First-principles data

compound & symmetry & case & method & remark & result \\
\hline
ZrSiO4 & I41/amd & Al on Si's site next to a vacancy of O, in its lowest form at each charge & r²SCAN & not checked against measurements & relaxation volume (charge 0) 1.7 Å³ \\
bare CoSi2(111), ending in a Si-Co-Si trilayer & - & ordered monolayer of the phosphonic acid C8H19O3P (R-PO(OH)2 → RPO3H* + ½ H2, R = octyl), 2-molecule cell, 4.1 molecules/nm² & rev-vdW-DF2 & this kind of calculation missed its lab check; such tilts were far too large; a packing that reacted further is lower, so the layer may not last; a proton has passed between the heads, so the equation gives their average form; includes a rearrangement of the surface & mean tilt of the tails from the surface normal 43 degrees \\